First-principles data

α-V$_{2}$O$_{5}$, Ge$_\text{V}$, 1 in 8 by PBEsol → calculated E$_{LUMO}$ − E$_{HOMO}$ 0.092 eV
In$_{5}$Al$_{2}$Sb$_{7}$ (Cm), Hg$_\text{Al}$ (site 1 of 2), 1 in 6 by vdW-DF3-opt1 → calculated E$_{LUMO}$ − E$_{HOMO}$ 0.000 eV